DFT results

HfZr3CN3 [P3m1], F substituting for C, 1 in 4
functional: DFT-PBEsol
substitutional energy: -2.70 eV

AlN
functional: PBE+D2
remark: doubtful: it includes the strain energy of another functional's geometry
ΔHf: -1.53 eV per atom
lab value: formation enthalpy = -318.4 kJ/mol (wurtzite, 300 K)